Computed values

r²SCAN+U run on orthorhombic Bi2NiO6 in Pnnm finished: b-axis hole effective mass = 2.8 mₑ, effective hole mass along the crystallographic c axis = 3.0 mₑ, hole effective mass along the a axis = 36 mₑ